First-principles data

formula  system  functional  remark  core-electron binding energy shift ΔCEBE of Ga 2p from the Ga mean in the defect-free film [eV]
underdense amorphous InGaZnO$_4$ of density 5.53 g/cm³  Ga atom (with a share of the trapped electrons; neighbours O at 1.87, 1.87 and 1.93 Å; nearest metal In at 2.59 Å; 1.82 Å from the defect) at an O vacancy (charge 0; the missing O was bonded to 3 In and 1 Ga; nearest metals In at 1.5 Å, Ga at 1.8 Å, In at 2.6 Å, In at 2.7 Å and Ga at 3.2 Å)  LAK ΔSCF on r²SCAN geometries  not checked against measurements; a learned potential made the glass; includes a lasting rearrangement of the glass  -0.33